Calculated properties

Calculations on the reaction Al(CH3)Br* → AlBr* + CH3* on Mo(111) with harmonic transition-state theory on RPBE//rev-vdW-DF2 yield a lg(k_fwd/s⁻¹) at 200 °C of 10.0, a lg(k_fwd/s⁻¹) at 300 °C of 10.6, a lg(k_fwd/s⁻¹) at 400 °C of 11.0 and a base-10 logarithm of the per-site reverse rate constant in s⁻¹ at 300 °C and unit coverages of 10.4.

Calculations on ring scission on Ru(10-15) (*cyclo[SiSiSi] → *SiSiSi) with harmonic transition-state theory on r²SCAN+rVV10//rev-vdW-DF2 (remark: the same calculation in rev-vdW-DF2 missed its lab check on barriers; an adsorbate's atoms are at most weakly bonded to each other) yield a lg(k_fwd/s⁻¹) at 200 °C of 1.7, a lg(k_fwd/s⁻¹) at 300 °C of 3.7, a lg(k_fwd/s⁻¹) at 400 °C of 5.0 and a base-10 logarithm of the reverse reaction rate constant in s⁻¹ at 300 °C of -4.9.